CsAg2Br3 (Immm) / HSE06 / theoretical direct band gap: 3.241 eV
Ge3Si6C (Cm, no. 8) / HISS / theoretical direct band gap: 1.251 eV / harmonic mean of the directional hole effective masses: 0.217 m_0